{"compound": "HfN", "space_group": "P63/mmc", "system": "(10-10) surface, 13.6 Å film", "method": "r2SCAN meta-GGA", "electron work function [eV]": 3.95, "expt.": "HfN (Fm-3m): work function = 3.7 eV"}
{"compound": "WS2", "system": "Br-for-S substitution in a sheet, 1 in every 24 substituted", "method": "RPBE", "remark": "doubtful", "electron work function [eV]": 3.88}
{"compound": "WMo2", "space_group": "Fmmm, No. 69", "system": "(100) face, 4.7 Å thick film", "method": "r2SCAN meta-GGA", "electron work function [eV]": 3.99}
{"compound": "ordered Hf0.5Ti0.5Si", "system": "(100) film, slab thickness of about 7 Å, indexed in the ordered cell, Ti atoms nearest the surface replaced with Nb", "method": "GGA-PBEsol", "electron work function [eV]": 4.00}
{"compound": "γ-TiCu", "system": "(100) face, 9.4 Å thick film", "method": "GGA-PBEsol", "electron work function [eV]": 3.69}
{"compound": "hcp Cu", "space_group": "P6_3/mmc, No. 194", "system": "(0001) face, 10.6 Å thick film", "method": "rSCAN", "electron work function [eV]": 4.87, "expt.": "Cu (phase not stated): work function = 4.42 eV (W0 in W = W0 + alpha T, extrapolated to 0 K, thermionic emission)"}
{"compound": "Cu2Sb-type MnAlGe", "space_group": "P4/nmm, No. 129", "system": "(001) face, 17.5 Å thick film", "method": "GGA-PBEsol", "electron work function [eV]": 4.62}
{"compound": "Au", "system": "(111) film, approximately 12 Å thick", "method": "r2SCAN meta-GGA", "remark": "doubtful", "electron work function [eV]": 5.11}